First-principles data

Crystal, Space group, Theory, Remark, Highest optical phonon frequency at Γ [cm-1]
SnSi5C6, P31m, DFT (PBE), without LO-TO splitting, 847
Ge2P2Te, P-3m1, PBE+D3(BJ), without LO-TO splitting, 355